DFT results

r2SCAN+D3(BJ) gives cubic Na$_2$Te (Fm$\bar{3}$m, No. 225) a direction-averaged hole mass m$_h$ (harmonic mean) of 0.727 m_e.

PBE predicts that antifluorite Li$_2$Te (Fm$\bar{3}$m, No. 225) (+2.4% uniaxial strain along [111], other dimensions held) has a direction-averaged hole mass m$_h$ (harmonic mean) of 0.481 m_e, an energy relative to the unstrained structure of 1.970 meV per atom and an axial stress under uniaxial loading (tensile positive) of 1.232 GPa.